Simulation summary

We ran LDA on AgZn (space group P4/mmm) and found that its near-Fermi-level density of states (DOS, window half-width ≈ 0.2 eV) is 0.236 states/eV per atom and its average vF is 14.72 10⁵ m/s.

When Cd₂CuGeO₄ (space group Cm) is calculated with PBE, the near-Fermi-level density of states (DOS, window half-width ≈ 0.2 eV) is 0.311 states/eV per atom.

We ran PBEsol on ordered Ba₀.₅Ca₀.₅Sb₂ (space group Pm) (under biaxial strain of +1.6% in the (001) plane) (remark: doubtful) and found that its near-Fermi-level density of states (DOS, window half-width ≈ 0.2 eV) is 0.256 states/eV per atom.

We ran PBE on ZrCoNiSi₂ (space group I-4m2) and found that its near-Fermi-level density of states (DOS, window half-width ≈ 0.2 eV) is 0.680 states/eV per atom, its spin polarisation in the vicinity of the Fermi level is 11.44 % and its max. atomic spin moment ms is 0.382 Bohr magnetons.

We ran PW91 on PtNiAgCu5 (space group Pmm2) (-0.75% uniaxial strain along [001]) and found that its near-Fermi-level density of states (DOS, window half-width ≈ 0.2 eV) is 0.467 states/eV per atom.

We ran PBEsol on FeCo₄ (space group I4/mmm) (uniaxial [100] strain of +2%) and found that its near-Fermi-level density of states (DOS, window half-width ≈ 0.2 eV) is 0.993 states/eV per atom, its spin polarisation in the vicinity of the Fermi level is -61.53 %, its max. atomic spin moment ms is 2.463 Bohr magnetons, its E_strained − E_unstrained is 3.615 meV/atom and its uniaxial stress (+ tensile, − compressive) is 5.213 GPa.

When PdIn₂Zn (space group Pmm2) is calculated with r²SCAN, the near-Fermi-level density of states (DOS, window half-width ≈ 0.2 eV) is 0.277 states/eV per atom and the average vF is 9.132 10⁵ m/s.

When silver aluminum telluride (AgAlTe₂) (space group R3m) (in the unit cell of AgGaTe₂) is calculated with LDA, the near-Fermi-level density of states (DOS, window half-width ≈ 0.2 eV) is 0.386 states/eV per atom and the average vF is 6.637 10⁵ m/s.